DFT results

PbAl2Te4 (I422) by r2SCAN+rVV10 with the gap of HSE06, with independent particles -> k (film, λ = 248 nm) 2.02, refractive index n of the film at 248 nm 2.41
Cu2SiTe3 (Cc) by r2SCAN with the gap of HSE06, with independent particles -> k (film, λ = 248 nm) 1.89, refractive index n of the film at 248 nm 2.55
CaCu6O8 (Fm-3m) by r2SCAN, with independent particles -> k (film, λ = 248 nm) 0.70, refractive index n of the film at 248 nm 1.94
CuMnS2 (I-42d) by r2SCAN, with independent particles -> k (film, λ = 248 nm) 0.49, refractive index n of the film at 248 nm 2.37
BaBi3O4SeCl (P4/nmm) by r2SCAN with the gap of HSE06, with independent particles -> k (film, λ = 248 nm) 1.55, refractive index n of the film at 248 nm 2.34
PtSiS (Pca21) by r2SCAN+rVV10 with the gap of HSE06, with independent particles -> k (film, λ = 248 nm) 2.88, refractive index n of the film at 248 nm 2.62
CuPd3O6 (Cmmm) by r2SCAN+U, with independent particles -> k (film, λ = 248 nm) 1.50, refractive index n of the film at 248 nm 1.65
GeV2O7 (C2/c) by r2SCAN+U with the gap of HSE06, with independent particles -> k (film, λ = 248 nm) 1.58, refractive index n of the film at 248 nm 2.64
Pd6HfO8 (Fm-3m) by r2SCAN with the gap of HSE06, with independent particles -> k (film, λ = 248 nm) 1.43, refractive index n of the film at 248 nm 2.08
MgTaRu2 (Fm-3m) by r2SCAN, with independent particles -> k (film, λ = 248 nm) 2.98, refractive index n of the film at 248 nm 1.99
ZnTiN2 (Pna21) by r2SCAN with the gap of HSE06, with independent particles -> k (film, λ = 248 nm) 1.57, refractive index n of the film at 248 nm 3.43
SrCa3Te4 (Pm-3m) by r2SCAN with the gap of HSE06, with independent particles -> k (film, λ = 248 nm) 1.45, refractive index n of the film at 248 nm 2.82
La2RuOs3 (R-3m) by r2SCAN+rVV10, with independent particles -> k (film, λ = 248 nm) 2.81, refractive index n of the film at 248 nm 1.88
Li2Ag4Te3 (P2/c) by r2SCAN+D4 with the gap of HSE06, with independent particles -> k (film, λ = 248 nm) 2.26, refractive index n of the film at 248 nm 2.87
tetragonal PtS by r2SCAN with the gap of HSE06, with independent particles -> k (film, λ = 248 nm) 2.31, refractive index n of the film at 248 nm 2.50
Pb6ZrO8 (P21/c) by r2SCAN with the gap of HSE06, with independent particles -> k (film, λ = 248 nm) 1.78, refractive index n of the film at 248 nm 2.65
B2 CoGa (Pm-3m) by r2SCAN, with independent particles -> k (film, λ = 248 nm) 1.85, refractive index n of the film at 248 nm 3.14
Pb2Rh2O7 (Fd-3m) by r2SCAN with the gap of HSE06, with independent particles -> k (film, λ = 248 nm) 1.23, refractive index n of the film at 248 nm 1.94
Cs2Zn3Te4 (Ibam) by r2SCAN with the gap of HSE06, with independent particles -> k (film, λ = 248 nm) 1.71, refractive index n of the film at 248 nm 2.63
Ru2AlSi (Fm-3m) by r2SCAN, with independent particles -> k (film, λ = 248 nm) 2.00, refractive index n of the film at 248 nm 1.86
Pt5P5HS5Cl2 (Cc) by r2SCAN with the gap of HSE06, with independent particles -> k (film, λ = 248 nm) 1.66, refractive index n of the film at 248 nm 2.74
Bi4Te3S3 (R3m) by r2SCAN+rVV10 with the gap of HSE06, with independent particles -> k (film, λ = 248 nm) 2.72, refractive index n of the film at 248 nm 0.85
La3RuON4 (P4/mbm) by r2SCAN+rVV10, with independent particles -> k (film, λ = 248 nm) 1.19, refractive index n of the film at 248 nm 2.39
Li2CdSiTe4 (I-4) by r2SCAN with the gap of HSE06, with independent particles -> k (film, λ = 248 nm) 1.76, refractive index n of the film at 248 nm 2.57
BaSrOs2Ir2B4 (P-4m2) by r2SCAN, with independent particles -> k (film, λ = 248 nm) 1.63, refractive index n of the film at 248 nm 2.77
NbV3O8 (Cm) by r2SCAN+U with the gap of HSE06, with independent particles -> k (film, λ = 248 nm) 0.49, refractive index n of the film at 248 nm 2.63
Ga4OSe5 (P3m1) by r2SCAN with the gap of HSE06, with independent particles -> k (film, λ = 248 nm) 1.51, refractive index n of the film at 248 nm 2.81
PdSb4O6 (Fd-3m) by r2SCAN+rVV10 with the gap of HSE06, with independent particles -> k (film, λ = 248 nm) 1.36, refractive index n of the film at 248 nm 2.02
Li4Ag2PoTe2 (P-3m1) by r2SCAN+D4 with the gap of HSE06, with independent particles -> k (film, λ = 248 nm) 1.68, refractive index n of the film at 248 nm 3.18
CaCu3O4 (Pm-3n) by r2SCAN+U with the gap of HSE06, with independent particles -> k (film, λ = 248 nm) 0.74, refractive index n of the film at 248 nm 2.21
CaLaAgSe2S (Cmcm) by r2SCAN with the gap of HSE06, with independent particles -> k (film, λ = 248 nm) 1.65, refractive index n of the film at 248 nm 2.71
Ir7PtBi6Sb3S7 (R3) by r2SCAN+rVV10 with the gap of HSE06, with independent particles -> k (film, λ = 248 nm) 2.64, refractive index n of the film at 248 nm 2.82